Q: What does r2SCAN+rVV10 give for a neutral Cl vacancy defect in Ba₃InSe₄Cl (I4/mcm) (36-atom supercell, referenced to the pure elements) (remark: doubtful)?
A: The defect formation energy is 4.71 eV.

Q: What does SCAN give for a neutral N vacancy defect in Sc₄SnN₂S (P6̄m2) (periodic cell with 32 atoms)?
A: The D(E) averaged from about 0.4 eV below to about 0.4 eV above E_F is 0.405 states/eV per atom.

Task: estimate the HSE06 hybrid DFT result for ZrNiSi(112̄0) surface (P6₃mc) (6.0 Å slab) (remark: doubtful: the cells may differ in a second way, such as a distortion that only some of them made, so their differences needn't come from the stated change).
Answer: electron work function 4.29 eV

Q: What does HSEsol give for La₂Pd₅Zn₂ (P4/mmm)?
A: The D(E) averaged from about 0.4 eV below to about 0.4 eV above E_F is 0.379 states/eV per atom.

Q: What does r2SCAN+rVV10 give for a neutral O vacancy defect in Sc₃InO₂ (Pmmn) (24-atom supercell, referenced to the pure elements)?
A: The defect formation energy is 6.56 eV.

Q: What does r2SCAN meta-GGA give for Ge at the Si position (5-fold site) in SrPdSi₃ (I4mm) (1 of 27 replaced)?
A: The ΔE_sub is 0.00 eV.

Task: estimate the r2SCAN meta-GGA result for V₅GaGe₂(101) surface (I4/mcm) (4.3 Å slab).
Answer: average distance from each atom to its closest neighbor 2.439 Å, z_max − z_min of the slab's atomic positions 2.794 Å and closest atom–atom distance 2.296 Å

Task: estimate the MS-PBEl result for Ti₇NbN₈ (R3̄m) (remark: doubtful: it includes the strain energy of another functional's geometry).
Answer: formation enthalpy -1.58 eV per atom

Task: estimate the MACE-MPA-0 (machine-learned potential) result for the (010) surface of NiCu2Al2 (Cm) (3.5 Å film).
Answer: surface energy γ 1.53 J m⁻²

Q: What does DFT (PBEsol) give for the (100) surface of YRuSi (P4/nmm) (14.6 Å film)?
A: The calculated bandgap is 0.00 eV.

Task: estimate the OFR2 result for Pb at the Na position in NaBGeO₄ (I4̄) (1 of 8 replaced) (remark: doubtful: it includes the strain energy of another functional's geometry).
Answer: ΔE_sub 4.64 eV

Q: What does MS-B86bl give for Ti₂Te₃(100) surface (C2/m) (12.0 Å slab) (remark: doubtful: it includes the strain energy of another functional's geometry)?
A: The surface energy γ is 0.06 J m⁻².

Task: estimate the DFT (PBEsol) result for Ca2BiSbO7 (Imma) (remark: doubtful).
Answer: harmonic average of the effective mass of holes over crystal directions 1.825 m₀

Q: What does r2SCAN meta-GGA give for Mo6SnPb (Pm-3)?
A: The volume per atom is 16.9 Å³ per atom.

Q: What does DFT (PBEsol) give for the (110) surface of Nb2WCrC2 (P4mm) (6.7 Å film)?
A: The D(E) averaged from about 0.2 eV below to about 0.2 eV above E_F is 0.640 states/eV per atom.

Task: estimate the DFT-LDA result for NaLiSn₂Br₆ (R3).
Answer: calculated largest spacing between adjacent energy levels near the Fermi level 2.679 eV and calculated HOMO-LUMO gap 2.679 eV

Task: estimate the DD-PBE0 result for Se substituting for C (site 4 of 4) in 8H-SiC (P63mc) (3.12% Se).
Answer: calculated largest spacing between adjacent energy levels near the Fermi level 0.740 eV and calculated HOMO-LUMO gap 0.740 eV
Measurements on undoped SiC (8H, P63mc) find a band gap of 2.86 eV (indirect, exciton gap).

Q: What does r2SCAN+D3(BJ)-ATM give for Ti₂Cl₃I₃ (P6̄2m)?
A: The calculated largest spacing between adjacent energy levels near the Fermi level is 0.594 eV and the calculated HOMO-LUMO gap is 0.594 eV.

Task: estimate the DD-r2SCANH result for Cr at the Zn position in wurtzite zinc sulfide (doped with 25% chromium).
Answer: calculated largest spacing between adjacent energy levels near the Fermi level 0.410 eV, calculated HOMO-LUMO gap 0.000 eV, net spin magnetisation per cell 4 μ_B and maximum site-projected spin moment 3.823 μ_B
When undoped ZnS (2H, P63mc) is measured, the band gap is 3.91 eV (2 K, gap at Gamma).

Task: estimate the r2SCAN meta-GGA result for TaRhNi₄ (F4̄3m).
Answer: bulk modulus B_0 260 GPa

Task: estimate the DFT (PBEsol) result for Al at the Ge position in Co₆SiGe₂ (P6̄2m) (1 of 6 replaced).
Answer: D(E) averaged from about 0.4 eV below to about 0.4 eV above E_F 1.271 states/eV per atom, spin polarisation in the vicinity of the Fermi level -49.28 % and maximum site-projected spin moment 0.929 μ_B

Q: What does r2SCAN+rVV10 give for a two-dimensional crystal of ZrSn₂PtSe₈ (C2) (thickness of 2 layers)?
A: The ionization potential is 6.19 eV.

Q: What does HSEsol give for HfFe₂B₂ (I4/mmm)?
A: The maximum site-projected spin moment is 2.570 μ_B.

Task: estimate the HSE12 result for a neutral As-on-Sb antisite defect (site 1 of 4) in In₈P₃AsSb₄ (Pm) (periodic cell with 32 atoms).
Answer: calculated HOMO-LUMO gap 0.097 eV